Simulation summary

A (01-3) slab of triclinic Cs$_{8}$Mo$_{3}$O$_{12}$(AsO$_{4}$) (P1, #1) was studied in r2SCAN+U, where its H adsorption energy at an anion site equals -2.56 eV.

A (010) slab of triclinic CuIn$_{4}$Nb$_{5}$O$_{20}$ (P-1, #2) was studied in DFT-r2SCAN, where its H adsorption energy at an anion site equals -2.68 eV.

The (010) surface of V3O7 (Cc) (on: anion) was studied in r2SCAN+rVV10, where its H adsorption energy at an anion site equals -0.99 eV.

Within DFT-r2SCAN, the (11-20) surface of Ca3Co2O6 (R-3c) (on: anion) is found to have a H adsorption energy at an anion site of -0.85 eV.